First-principles data

At the PBE+D3(BJ) level, Hf2S3Se (P3m1) shows a single-crystal elastic constant C33 of 44.61 GPa and a single-crystal elastic constant C44 of 12.55 GPa.

At the DFT (PBEsol) level, Sc2GaN3 (P3m1) (lattice fixed to that of In2GaN3) shows a single-crystal elastic constant C33 of 181.6 GPa, a single-crystal elastic constant C44 of 49.25 GPa, a Poisson's ratio ν_H in the Hill approximation of 0.292, a polycrystalline P-wave velocity of 7.003 km/s, a transverse acoustic velocity v_T in polycrystalline form of 3.795 km/s and a Debye temperature Θ_D from the average sound velocity of 521.8 K.

According to PBE+D2, MoSeTe (P6_3mc) has a single-crystal elastic constant C33 of 79.39 GPa, a single-crystal elastic constant C44 of 23.96 GPa and a Poisson's ratio ν_H in the Hill approximation of 0.228.

At the DFT (PBEsol) level, hexagonal diamond Si (P63/mmc) shows a single-crystal elastic constant C33 of 210.3 GPa, a single-crystal elastic constant C44 of 47.04 GPa, a Poisson's ratio ν_H in the Hill approximation of 0.235, a Vickers hardness (empirical model) of 9.103 GPa, a polycrystalline P-wave velocity of 8.664 km/s and a transverse acoustic velocity v_T in polycrystalline form of 5.098 km/s. In experiments on Si (Fd-3m), the microindentation hardness is 1150 kgf/mm² and the longitudinal speed of sound is 9101 m/s. In experiments on Si (cubic, Fd-3m), the Poisson's ratio is 0.28. In experiments on Si (diamond, Fd-3m), the transverse speed of sound is 5845 m/s, or 5.845 km/s (298 K).